crystal & symmetry & theory & result \\
\hline
2H-silver aluminum oxide & - & PBEsol+D3 & me* 0.50 m0 \\
ordered In0.5Sc0.5BN2 & I-42m & r2SCAN meta-GGA & cell volume per atom 9.8 Å^3/atom \\